Simulation summary

Within transition-state theory on HSE06-D3(BJ)//r²SCAN+rVV10, the reaction O-H* + Ru(EtCp)(NC4H4) → O-Ru(EtCp)* + pyrrole (Ru(EtCp)(NC4H4) = (ethylcyclopentadienyl)(pyrrolyl)ruthenium) at a full inhibitor layer of bis(dimethylamino)dimethylsilane (bound by SiMe2(NMe2)2 + H* → SiC4H12N* + C2H7N; 2.1 per nm²), less one molecule per cell, on amorphous SiO2 with 4.1 OH per nm² (1.45 nm² cell, gas at 10 Pa) (remark: not checked against measurements; one patch of a glass that a learned potential made; the reference layer relaxed to a lower form; the slab has a lower form; with estimated vibrations) is found to have a Arrhenius activation energy of desorption of the gaseous product (250 °C) of 0.94 eV and a log10 of the rate constant of desorption of the gaseous product in s⁻¹ (250 °C) of 8.7.